DFT results

r2SCAN+rVV10 shifted to the HSE06 gap gives gamma′-gallium monoselenide in R3̄m a calculated absorption edge offset above Eg of 0.24 eV, a photon energy hν at the 10 per micron onset of direct absorption of 3.26 eV, an α_dir(589 nm) of 1.2 per μm and a η_max of an ideal 0.5 μm thick solar cell (direct transitions only) of 20.2 %.
r2SCAN+rVV10 shifted to the HSE06 gap gives Na₂CaZn₂Se₄ in C2/m a calculated absorption edge offset above Eg of 0.22 eV, a photon energy hν at the 10 per micron onset of direct absorption of 4.02 eV, an α_dir(589 nm) of 0.00 per μm and a η_max of an ideal 0.5 μm thick solar cell (direct transitions only) of 7.1 %.
r2SCAN+rVV10 shifted to the HSE06 gap predicts that Ag₂IBr in I4̄2d has a calculated absorption edge offset above Eg of 0.02 eV, a photon energy hν at the 10 per micron onset of direct absorption of 3.96 eV, an α_dir(589 nm) of 0.00 per μm and a η_max of an ideal 0.5 μm thick solar cell (direct transitions only) of 13.3 %.
r2SCAN shifted to the HSE06 gap with spin–orbit coupling predicts that C₆H₂₀I₄N₂O₂Pb in P2₁/c has a calculated absorption edge offset above Eg of 0.00 eV, a photon energy hν at the 10 per micron onset of direct absorption of 2.59 eV, an α_dir(589 nm) of 3.8 per μm and a η_max of an ideal 0.5 μm thick solar cell (direct transitions only) of 27.0 %.
r2SCAN+rVV10 shifted to the HSE06 gap gives BaLaCuTeSeS in Pnma a calculated absorption edge offset above Eg of 0.33 eV, a photon energy hν at the 10 per micron onset of direct absorption of 2.74 eV, an α_dir(589 nm) of 2.1 per μm and a η_max of an ideal 0.5 μm thick solar cell (direct transitions only) of 19.7 %.
r2SCAN shifted to the HSE06 gap predicts that Na₂Ca₂OsO₆ in C2/m has a calculated absorption edge offset above Eg of 0.04 eV, a photon energy hν at the 10 per micron onset of direct absorption of 1.69 eV, an α_dir(589 nm) of 0.00 per μm and a η_max of an ideal 0.5 μm thick solar cell (direct transitions only) of 15.0 %.
r2SCAN+U shifted to the HSE06 gap predicts that NiAuF₆ in R3̄ has a calculated absorption edge offset above Eg of 0.39 eV, a photon energy hν at the 10 per micron onset of direct absorption of 2.96 eV, an α_dir(589 nm) of 0.00 per μm and a η_max of an ideal 0.5 μm thick solar cell (direct transitions only) of 8.8 %.
r2SCAN+rVV10 shifted to the HSE06 gap predicts that C₁₂H₁₂Cl₄N₂Pt in P1̄ has a calculated absorption edge offset above Eg of 0.05 eV, a photon energy hν at the 10 per micron onset of direct absorption of 3.47 eV, an α_dir(589 nm) of 0.57 per μm and a η_max of an ideal 0.5 μm thick solar cell (direct transitions only) of 15.0 %.
r2SCAN shifted to the HSE06 gap predicts that SrPuO₄ in C2/m has a calculated absorption edge offset above Eg of 0.80 eV, a photon energy hν at the 10 per micron onset of direct absorption of 2.31 eV, an α_dir(589 nm) of 0.65 per μm and a η_max of an ideal 0.5 μm thick solar cell (direct transitions only) of 13.5 %.
r2SCAN+rVV10 shifted to the HSE06 gap predicts that C₁₂N₂Br₂F₈ in P2₁/c has a calculated absorption edge offset above Eg of 0.09 eV, a photon energy hν at the 10 per micron onset of direct absorption of 3.08 eV, an α_dir(589 nm) of 0.00 per μm and a η_max of an ideal 0.5 μm thick solar cell (direct transitions only) of 5.0 %.
r2SCAN+rVV10 shifted to the HSE06 gap predicts that CaTb₂Te₄ in P2/m (remark: 4f levels left out) has a calculated absorption edge offset above Eg of 1.21 eV, a photon energy hν at the 10 per micron onset of direct absorption of 2.52 eV, an α_dir(589 nm) of 0.14 per μm and a η_max of an ideal 0.5 μm thick solar cell (direct transitions only) of 7.6 %.
r2SCAN+U+rVV10 shifted to the HSE06 gap predicts that MnCrI4 in C2/m has a calculated absorption edge offset above Eg of 0.27 eV, a photon energy hν at the 10 per micron onset of direct absorption of 3.33 eV, an α_dir(589 nm) of 5.3 per μm and a η_max of an ideal 0.5 μm thick solar cell (direct transitions only) of 18.1 %.